DFT (r2SCAN) predicts that K2O3Ru [Cmcm] has an energy of formation of -1.36 eV/atom.